Lu2VBiO8 (No. 82) / DFT-HSE06 / volume: 12.1 Å³ per atom
Y3CuSiSe7 (P63) / PBEsol+U / theoretical widest gap near the Fermi level: 1.603 eV / theoretical gap between filled and empty levels: 1.603 eV
Zr5Sn3Si (No. 193), As_Si, 1 in 4 / DFT-r2SCAN / substitution energy: -0.81 eV
HfPtSi2 (Pmn21), neutral Pt vacancy, 32-atom cell / DFT-r2SCAN / mean outward shift of the defect site's first shell of neighbours: -0.042 Å / largest shift of a host atom: 0.151 Å
ordered NbAs0.5P0.5 (No. 5), Bi_P (site 2 of 2), 1 in 9 / MACE-MPA-0+D3(BJ) (machine-learned potential) / substitution energy: 3.33 eV
YScIn2N4 (No. 139), F_i^{×}, 32-atom cell, from the pure elements / SCAN+rVV10 (remark: doubtful: it includes the strain energy of another functional's geometry) / formation energy: -0.45 eV
(101)-oriented Ga2Te5 surface (No. 87), 5.1 Å film / DFT-HSE06 / mean distance to the nearest neighbour: 2.677 Å / distance between the film's outermost nuclei: 3.580 Å / shortest distance between two atoms: 2.612 Å
PtIn5 (No. 140) / rev-vdW-DF2 (remark: doubtful: it includes the strain energy of another functional's geometry) / formation energy: -0.16 eV per atom
Al5NAs4 (Cm), (010) surface, 7.7 Å film / PET-MAD-S 1.6 (machine-learned potential) / surface energy: 0.69 J/m²
NaAlSe2 (C2/m), (001) surface, 16.9 Å film / DFT-HSE06 / electron affinity: 3.23 eV
MoN (No. 194), Ge_Mo (site 1 of 2), 1 in 16 / DFT-r2SCAN / lattice constant a: 2.849 Å / lattice constant c: 11.52 Å / mean distance from the doped site to its 6 nearest neighbours: 2.342 Å / change in volume per atom: 1.321 %
(001)-oriented ullmannite-type IrSbSe surface, 6.2 Å film / HSE12 / theoretical smallest direct gap: 1.137 eV
Y2PtSi3 (No. 191) / BEEF-vdW / density of states within about 0.4 eV of the Fermi level: 0.339 states/eV per atom
Y7Rh3 (No. 186), O_i^{×}, 40-atom cell, Y-rich / r2SCAN+D3(BJ)-ATM / formation energy: -5.73 eV
Ca2SnTe3 (No. 71) / DFT-r2SCAN / bulk modulus: 41 GPa
alpha-GeSe (Pnma), Co substituting for Ge, 1 in 16 / rVV10 / net spin moment of the cell: 3 μB / largest spin moment on one atom: 2.167 μB